PBE gives Ba8HfZrO12 [R-3] (remark: doubtful: it includes the strain energy of another functional's geometry) an enthalpy of mixing ΔH_mix from the R-3c end members Ba4HfO6 and Ba4ZrO6 of 0.012 meV/atom.